Simulation summary

When an isolated F⁰–In⁰ atom pair (state: lowest found, energy reference: free atoms) is calculated with scalar-relativistic PBE0 (remark: not checked against measurements), the interaction energy at a separation of 0.5 Å is 883.2 eV, the interaction energy at a separation of 0.6 Å is 492.5 eV, the interaction energy at a separation of 0.7 Å is 289.0 eV, the interaction energy at a separation of 0.8 Å is 176.5 eV, the interaction energy at a separation of 0.9 Å is 111.1 eV and the interaction energy at a separation of 1 Å is 70.55 eV.

We ran a collision-limit estimate on r2SCAN-D4//PBE0-D3(BJ) on the gas-phase reaction SbMeCl2 → SbCl2 + Me (remark: not checked against measurements) and found that its upper bound on log10(k∞/s⁻¹) at 200 °C is -7.1, its upper bound on log10(k∞/s⁻¹) at 300 °C is -2.8 and its upper bound on log10(k∞/s⁻¹) at 400 °C is 0.3.

We ran r2SCAN on F on O's site next to interstitial H in HfSiO4 (I41/amd) (charge 0, atom: O with 1 Si at 1.65 Å and 2 Hf at 2.09 to 2.15 Å, 2.2 Å from the defect) and found that its O Bader charge q (ground state) is -1.45 e and its change in O Bader charge relative to the perfect crystal is 0.03 e.

We ran RPBE on the Ag_Ni defect in B2 NiAl (Pm-3m, #221) (remark: not checked against measurements) and found that its isotropic elastic dipole (positive for lattice expansion) is 8.1 eV.